Formula & Symmetry & Method & Average Bader charge of Sc [e] & Average Bader charge of Si [e] & Average Bader charge of Se [e] & Average Bader charge of S [e] \\
\hline
Sc8SiSe4S3 & R-3m & DFT (r2SCAN) & 1.61 & -2.06 & -1.45 & -1.67 \\